{"formula": "low-density amorphous structure of InGaZnO4 at 5.24 grams per cubic centimetre", "case": "In atom (with a share of the trapped electrons; neighbours O at 2.13, 2.14 and 2.15 Å; nearest metal Ga at 2.64 Å; 2.62 Å from the defect) at interstitial H (charge -1; as a hydroxyl; nearest metals Zn at 2.5 Å, Ga at 2.5 Å, In at 2.6 Å, In at 2.7 Å and Zn at 3.0 Å)", "xc": "HSE06 ΔSCF on r2SCAN geometries", "remark": "not checked against measurements; a learned potential made the glass; metals trap two of the electrons, and in HSE06 such forms are almost never as stable as charge +1; includes a lasting rearrangement of the glass; without the cell's charged background, about 0.2 eV higher per unit of positive charge", "In 3d core-level binding energy shift relative to the In average in the defect-free film [eV]": -0.05}